Calculated properties

We ran HSE06@PBE on GeBi2Sb2Te7 (P-3m1) (remark: doubtful: the step to a band edge, which was taken from another method's bands, may not hold here) and found that its calculated direct band gap is 0.442 eV.
We ran PET-OMat-S (machine-learned potential) on Co7Ge2Si2 (P3m1) (+1% biaxial strain in the (10-10) plane) and found that its mean atomic volume is 12.1 Å³/atom.
We ran GGA-PBEsol on Li2SrGa2 (I4/mmm) ((001) in-plane biaxial strain of +3%, no out-of-plane cell relaxation) and found that its DOS near EF (about ±0.2 eV) is 0.320 states/eV per atom, its E_strained − E_unstrained is 7.718 meV atom⁻¹ and its ⟨σ∥⟩ (tension positive) is 1.919 GPa.
We ran GGA-PBE on SiGe (Pmma) (under biaxial strain of -3% in the (100) plane) and found that its mean atomic volume is 21.1 Å³/atom.
We ran SevenNet-l3i5 (machine-learned potential) on LaYAl2S6 (R32) and found that its mean atomic volume is 20.3 Å³/atom.
We ran GGA-PBE on kesterite Cu2ZnSnSe4 (under +1.12% shear between [110] and [001]) and found that its ⟨dNN⟩ is 2.466 angstrom, its shortest center-to-vertex distance in the Se coordination polyhedron is 2.434 angstrom and its longest Se–X distance (X = first-shell neighbor) is 2.629 angstrom.
When Pb3CdTe4 (Imma) (under biaxial strain of -1.6% in the (100) plane) is calculated with PET-OMAD-S (machine-learned potential), the mean atomic volume is 30.9 Å³/atom.
We ran PBE+D3(BJ) on AuAg2Sn3 (Fmm2) (-1% uniaxial strain along [100]) and found that its mean atomic volume is 21.7 Å³/atom.